Simulation summary

formula; symmetry; case; functional; remark; result
the reaction CCHCHC* → 2 CHC* on Al/Ni-terminated NiAl(110); -; -; RPBE//rev-vdW-DF2; not checked against measurements; reaction energy relative to isolated adsorbed species, without coadsorbate interactions 0.68 eV
ScCl2(ads) → ScCl(ads) + Cl(ads) on Al3Sc(111) with mixed Al/Sc termination; -; -; rev-vdW-DF2; this method puts whole depositions too far uphill; reaction energy relative to isolated adsorbed species, without coadsorbate interactions 0.86 eV
amorphous SiCN:H with a hydrogen content of 39 at.% (simulation cell Si36N22C28H54); -; reaction Si-H + CH3OH → Si-OCH3 + H2 of one molecule with one Si-H bond, at one 1.49 Å bond picked for a low product, with the attacked Si bonded to 1 H, 1 N and 2 C, and the leaving H to 1 Si; r²SCAN on r²SCAN+rVV10 geometries; "barely checked against measurements; the glass is a bond-switching model; probably about 0.2 eV too low, to judge by coupled cluster on molecules"; "transition-state energy relative to the gas-phase molecule and pristine glass 1.49 eV; E_TS − E(lowest state of the molecule beside the bond) 1.79 eV"
Si-C bond breaking by OH⁻ in the water-solvated SiF3-CH3 cluster model of a low-permittivity organosilicate; -; associative attack at 1 molar etchant, with 2 more water molecules included explicitly; ωB97M-V/SMD//B3LYP-D4; "this method missed its lab check; the change with temperature is unreliable"; "Gibbs free energy of activation ΔG‡ at 80 °C for the greatest climb from the reactants or any previously reached minimum 143.0 kJ/mol; decadic logarithm of the Eyring–Polanyi rate per bond in s⁻¹ at 80 °C with etchant at 1 mol dm⁻³ -8.3"
amorphous InGaZnO4 with 6.9 OH groups/nm²; -; "Cl atom (bonded to Si; accepting an H bond from O; one of 3 alike) of intact adsorbed SiCl4, θ = 0.86 nm⁻²"; PBEsol ΔSCF on r²SCAN+rVV10 geometries; "not checked against measurements; one small patch, and a learned potential made the glass; the surface is metastable, as it has a lower form; at best metastable, as a reacted form is lower"; Cl 2p3/2 binding energy shift relative to Cl bonded to Si in gas-phase SiCl4 -3.01 eV
α-cristobalite SiO2(101) surface with 4.9 single silanols/nm²; -; "etch step (*O)3Zr(OH) + HF(g) + H2O(g) → (*O)3ZrF + H2O(g) + H2O(g) (HF replacing OH, with H2O as the proton's relay; Zr in place of the reacting Si atom), periodic slab with a lateral area of 1.63 nm²"; HSE06-D3(BJ)//r²SCAN+rVV10 with a CCSD(T) cluster correction; not checked against measurements; "energy of reaction for infinitely separated reactants and products -0.49 eV; E(adsorbed products) − E(separated reactants) -1.52 eV; total desorption energy of the two gaseous products 1.03 eV"
a free-standing (001) film of 8 cation layers cut from polar orthorhombic (Pca21) ZrO2; -; polar axis c, with 1 × (OH⁻ added on the positive face and H⁺ added on the negative face) per 27 Å² cell; r²SCAN+rVV10; not checked against measurements; "surface energy per unit area (mean of both faces, relative to the crystal and free H2O at 0 K) 1.42 J m-2; relative energy ΔE taking the bulk m-phase (P21/c) and isolated H2O at 0 K as zero 329.9 meV per cation; energy of the parent bulk crystal relative to the bulk monoclinic (P21/c) phase 34.8 meV per cation"
monoclinic HfO2; -; N at an interstitial site, charge +2, spin 1/2, about C1 symmetry, nucleus: Hf with 7 O at 2.03 to 2.43 Å, 3.28 Å from the atom with the most spin; DD-PBE0 on HSE06 geometries; the isotropic part lacks core polarization; "A_iso(¹⁷⁷Hf) 10.4 MHz; ¹⁷⁷Hf anisotropic hyperfine parameter b (A∥ = a + 2b) 1.22 MHz"
gas-phase dissociation CH3CF=CH2⁺ → CH2=CF⁺ + CH3; -; parent molecule: 2-fluoropropene; ωB97M-V//ωB97X-D3(BJ); not checked against measurements; dissociation energy at 0 K 3.83 eV
GaN(10-10) surface with each top-layer Ga capped by one NH2 and each top-layer N by one H; -; "band of the Ga-N stretch of NH2 bonded to Ga (mixed with the antisymmetric Ga-N stretch of NH bonded to three Ga; skeletal bend at NH bonded to three Ga; 6 modes per cell), lateral cell size 1.0 nm²"; r²SCAN+rVV10; not checked against measurements; integrated IR absorption intensity per cell, polarised along the surface normal 110 km/mol
Pt2CdZn; P4/mmm, tetragonal; at the r2SCAN equilibrium geometry; r2SCAN; -; mean Fermi velocity v_F 12.2 ×10⁵ m/s
O vacancy near the interface of amorphous HfO2 on monolayer WSe2; -; 3.5 Å deep in the a-HfO2 layer measured from interface 2, bonded to 4 Hf; HISS; "one site in one model; one charge is only metastable; not converged with the cell's size; a lower structure may be missing; the same calculation in HSE06 missed its lab check"; ε(+2/+1) − E_VBM (monolayer WSe2) 2.56 eV
dissociative ionization of gaseous AlOCl2 into AlOCl + Cl⁺ + 2 e⁻ by electron impact; -; -; B2GP-PLYP-D3(BJ)//ωB97X-D3(BJ); not checked against measurements; thermodynamic energy threshold E_thr at 0 K 15.99 eV
RuO(CH2CHCHCH2)* dissociation to Ru(CH2CHCHCH2)* + O* at the (10-11) surface of ruthenium; -; -; rev-vdW-DF2; this method puts whole depositions too far uphill; reaction energy relative to isolated adsorbed species, without coadsorbate interactions -0.24 eV
dissociation of GeHI2⁻ into GeI2⁻ and H in the gas phase; -; -; ωB97M-V//ωB97X-D3(BJ); not checked against measurements; dissociation energy at 0 K 2.84 eV
an isolated pair of neutral Ar and Ru atoms; -; lowest electronic state found; scalar-relativistic r²SCAN; -; "HOMO energy at 0.6 Å -5.53 eV; HOMO energy at 0.7 Å -5.84 eV; HOMO energy at 0.8 Å -5.55 eV; HOMO energy at 0.9 Å -5.09 eV; HOMO energy at 1 Å -4.84 eV; HOMO energy at 1.1 Å -4.92 eV"
rutile SnO2; P42/mnm; vacancy on Sn's site, charge -4, no free-carrier scattering, 1e20 defects/cm³, averaged over directions; r²SCAN + T-matrix and Boltzmann transport; "this method missed its lab check on dopants that give free carriers; the defect's scattering is probably a little low; the change in the bonds probably reaches beyond the atoms calculated; a lower structure may have been missed; this charge state may not be the stable one"; "reduction in lattice thermal conductivity at 300 K 48 %; additional thermal resistivity at 300 K 20 m K/kW"
CH2CCH* dissociation to CH2CC* + H* at the (211) surface of iridium; -; -; rev-vdW-DF2; -; "C–H distance in the transition state, breaking bond 1.50 Å; rigid-slab imaginary frequency at the first-order saddle point, given as a positive number 775 cm⁻¹; Bader charge on the adsorbate in the transition state (net) -0.50 e; zero-point vibrational energy correction to the forward reaction barrier -0.15 eV"
AlN; -; Ni substitutional on Al, spin magnetic moments of 2 and 3 μB in charge states +1 and 0, respectively; HISS; such values missed their lab check; "relaxation energy in charge state +1, from the equilibrium geometry of charge state 0 0.58 eV; HR factor, q = +1, starting at the q = 0 geometry 9.1; accepting-mode phonon energy ħΩ for charge state +1, along the +1/0 configuration coordinate 52 meV; relaxation energy in charge state 0, from the equilibrium geometry of charge state +1 0.64 eV; HR factor, q = 0, starting at the q = +1 geometry 9.5; accepting-mode phonon energy ħΩ for charge state 0, along the +1/0 configuration coordinate 57 meV"
bixbyite In2O3; -; O monovacancy, ground-state configuration in each charge state; r2SCAN; "the supercell may bias an open shell's anisotropy; not checked against measurements"; "min. slope of formation energy vs. (001) biaxial tensile strain across orientational variants of the defect, q = +1, E_F = VBM -48 meV/%; max. slope of formation energy vs. (001) biaxial tensile strain across orientational variants of the defect, q = +1, E_F = VBM -46 meV/%; strain sensitivity of the defect formation energy under [110] uniaxial tensile stress, signed minimum over orientations (q = +1, Fermi level at VBM) -36 meV/%; maximum strain derivative of the defect formation energy over orientations, uniaxial tension along [110], charge state +1, Fermi level at the VBM 4 meV/%"
gas-phase reaction TeH(nPr) → Te + C3H8; -; -; transition-state theory on r²SCAN-D4//PBE0-D3(BJ); "not checked against measurements; the products need a change of spin"; "log10 k∞ (s⁻¹) at 200 °C -4.0; log10 k∞ (s⁻¹) at 300 °C -1.0; log10 k∞ (s⁻¹) at 400 °C 1.1"
Re(0001) whose terrace holds 1.0 O atoms per nm²; -; etch step *ReO + *O → ReO2(g) (the Re is an adatom, and takes O from the terrace), lateral cell area of 1.05 nm²; RPBE//r²SCAN+rVV10; "not checked against measurements; the open-shell product is less sure"; highest overall barrier between any state and a later state, with the desorption step counted 4.36 eV
gaseous SiH3(dmp); -; name: (3-dimethylaminopropyl)silane; binary-encounter-Bethe (BEB) theory on Hartree-Fock orbitals with an ωB97M-V threshold; not checked against measurements; "total electron ionization cross section at 10 eV 0.270 Å²; total electron ionization cross section at 12 eV 0.666 Å²; total electron ionization cross section at 15 eV 2.43 Å²; total electron ionization cross section at 20 eV 6.71 Å²; total electron ionization cross section at 30 eV 13.3 Å²; total electron ionization cross section at 50 eV 18.6 Å²"
HfF4/α-MoO3(010) adsorption system, bare surface; -; molecular adsorption, coverage 0.77 nm⁻²; ωB97M-V//r²SCAN+rVV10; not checked against measurements; electronic adsorption energy ΔE_ads, exothermic negative -0.84 eV
gas-phase dissociative ionization e⁻ + SnMe(OMe)3 → Sn(OMe)3⁺ + CH3 + 2 e⁻; -; -; B2GP-PLYP-D3(BJ)//ωB97X-D3(BJ); not checked against measurements; thermodynamic energy threshold E_thr at 0 K 10.34 eV
vapor-phase ligand metathesis of MoCl5 with Si2H6 giving MoHCl4 and SiH3SiH2Cl; -; -; PW6B95-D3(BJ)//ωB97X-D3(BJ); not checked against measurements; ΔH‡(298 K) relative to separated reactants on the doublet surface 38.9 kJ/mol
CH3C(C)(CH3)NH2* dissociation to CH3C(C)(CH2)NH2* + H* at the (0001) surface of cobalt; -; -; harmonic transition-state theory on rev-vdW-DF2; "this method missed its lab check on barriers; the barrier may be too low, as DFT didn't follow the whole path"; "log10 k_fwd (s⁻¹) at 200 °C 1.5; log10 k_fwd (s⁻¹) at 300 °C 3.4; log10 k_fwd (s⁻¹) at 400 °C 4.8; common logarithm of the rate constant of the back reaction in s⁻¹ per site, at 300 °C and unit coverages 5.3"
polar orthorhombic (Pca21) Hf0.25Zr0.75O2 with Ce on 3.12% of the cation sites; -; 0 GPa, one Zr24Hf7CeO64 quasirandom supercell, spatially uniform +P to −P switching, cross-plane oxygen motion through Pbcm; HSE06 on r²SCAN+rVV10 geometries; not checked against measurements; barrier height for polarization switching 170.1 meV per formula unit
Cl on O's site in a stack of amorphous Al2O3 between Mo(110) electrodes with 6.2 more O per nm²; -; 1.5 Å from the electrode's outer plane at interface 1, at a site bonded to 1 Al + 3 Mo, 8.9×10¹³ per cm²; r2SCAN; one site in one model; "number of electrons donated to the metal gate by the defect, Bader partitioning 0.46; shortest bond length of the Cl atom, to Mo 2.38 Å; Q_Bader(Cl) -0.72 e"
GaAs; -; K substitutional on Ga; DD-RSH-CAM; "spin-orbit coupling matters here, and is left out; a charge may not be stable"; "ε(1-/2-) − E_v 0.80 eV; E_c − ε(1-/2-) 0.77 eV"
Al(111) whose terrace holds 0.9 Cl atoms per nm²; -; etch step *AlCl2 + *Cl → AlCl3(g) (the Al is an adatom, and takes Cl from the terrace), lateral cell area of 1.10 nm²; rev-vdW-DF2//r²SCAN+rVV10; not checked against measurements; "reaction energy to the separated products 0.96 eV; ΔE_r for forming the adsorbed products, before they desorb -0.26 eV; energy to desorb the gaseous product 1.22 eV"
F⁻-mediated splitting of GeF3-SiH3 (SiGe model cluster) at its Ge–Si bond under aqueous conditions; -; 3 additional explicit water molecules, 1 M etchant, associative pathway, not the lowest path found; r²SCAN-D4/SMD//B3LYP-D4; "this method missed its lab check; rough, as a constrained structure stands in for a saddle; ωB97M-V's barriers for Ge and SiGe are far above those from measured etch rates"; Gibbs free energy of activation ΔG‡ at 25 °C for the greatest climb from the reactants or any previously reached minimum 139.0 kJ/mol